DFT results

At the r²SCAN+SOC level, electron carriers in ordered CdSn₀.₅Si₀.₅As₂ in I-42m, No. 121 (remark: The undoped crystal's own electrons and holes change the coefficient by 10 μV/K or more up to 10¹⁹ per cm³ at 300 K, up to 10¹⁹ at 600 K and up to 10²⁰ at 900 K, and the second set's often at heavier doping and lower temperature too. Those values hang on the gap, and on giving electrons and holes the same relaxation time. r2SCAN usually makes a gap too narrow) shows a max. power factor/τ (Seebeck magnitude ≥ 100 μV/K, T = 600 K) of 13 ×10¹⁰ W/(m K² s) and a max. power factor/τ (Seebeck magnitude ≥ 100 μV/K, T = 900 K) of 28 ×10¹⁰ W/(m K² s).